OFR2 predicts that tetragonal Pt-Cu compound PtCu [P4mm] has an electronic density of states near the Fermi level (within about 0.2 eV) of 0.863 states/eV per atom. DFT-r2SCAN predicts that tetragonal Tl2Ga2AlAs5 (thallium gallium aluminum arsenide) [I-4m2] (remark: without LO-TO splitting) has a top zone-centre optical mode of 355 1/cm. MACE-MPA-0 (machine-learned potential) predicts that orthorhombic Sr3ZnO4 (strontium zinc oxide) [Cmmm] has a min. optical phonon freq. at Γ (imag. as negative) of -91.70 1/cm. DFT (LDA) predicts that tetragonal TaGaAs (tantalum gallium arsenide) [P4/nmm] has a heat of formation of -0.4 eV per atom. DFT-r2SCAN predicts that LaTiNi2Ge2 [P-3m1] has a c-axis resistivity–mean free path product of 17.22 10⁻¹⁶ Ω m². DFT-PBEsol predicts that hexagonal YAuSi (yttrium gold silicide) [P-6m2] has a Debye temperature ΘD from the average sound velocity of 286.9 K. r2SCAN+D3(BJ) predicts that Bi3SbS3Te3 [Pm] (remark: doubtful) has a directionally averaged hole effective mass (harmonic mean) of 0.401 m₀. DFT-r2SCAN gives trigonal Cs2TiF6 (cesium titanium fluoride) [P-3m1] (on the lattice of Cs2HfF6) a Ti-site bond length averaged over the 6 nearest neighbours of 1.882 Å.